{"compound": "ScHgC2", "space_group": "P4/nmm", "method": "GGA-PBE", "formation energy from the elements [eV atom⁻¹]": 0.29}
{"compound": "CuAu2In3", "space_group": "P3m1", "method": "r²SCAN", "remark": "doubtful: it includes the strain energy of another functional's geometry", "formation energy from the elements [eV atom⁻¹]": 0.01}
{"compound": "Fe2SSe", "space_group": "P-6m2", "method": "MACE-MPA-0 (machine-learned potential)", "formation energy from the elements [eV atom⁻¹]": -0.12}
{"compound": "CdI2-type FeBr2", "space_group": "P-3m1", "method": "DFT-LDA", "remark": "doubtful: it includes the strain energy of another functional's geometry", "formation energy from the elements [eV atom⁻¹]": -0.60, "measured": "formation enthalpy = -249.8 kJ/mol (298 K)"}
{"compound": "TaNbN2", "space_group": "Imm2", "method": "GGA-PBEsol", "formation energy from the elements [eV atom⁻¹]": -1.31}
{"compound": "CaH12O6Br2", "space_group": "P321", "method": "GGA-PBEsol", "formation energy from the elements [eV atom⁻¹]": -1.28, "measured": "formation enthalpy = -597.2 kcal/mol, or -1.233 eV/atom (298 K)"}
{"compound": "Sc7AlN8", "space_group": "Fmm2", "method": "r²SCAN", "formation energy from the elements [eV atom⁻¹]": -1.96}
{"compound": "Ti2Mo2S3Se5", "space_group": "P3m1", "method": "GGA-PBEsol", "remark": "doubtful: it includes the strain energy of another functional's geometry", "formation energy from the elements [eV atom⁻¹]": -0.92}
{"compound": "švenekite (CaH4As2O8)", "method": "GGA-PBEsol", "remark": "doubtful: it includes the strain energy of another functional's geometry", "formation energy from the elements [eV atom⁻¹]": -1.49}
{"compound": "Pd4ZnPb", "space_group": "P-6m2", "method": "GGA-PBE", "formation energy from the elements [eV atom⁻¹]": -0.28}
{"compound": "Mg2Ir5NiB2", "space_group": "P4/mbm", "method": "GGA-PBE", "formation energy from the elements [eV atom⁻¹]": -0.37}
{"compound": "PtPdS4", "space_group": "P2/m", "method": "PET-OMat-S (machine-learned potential)", "remark": "doubtful: it includes the strain energy of another functional's geometry", "formation energy from the elements [eV atom⁻¹]": -0.27}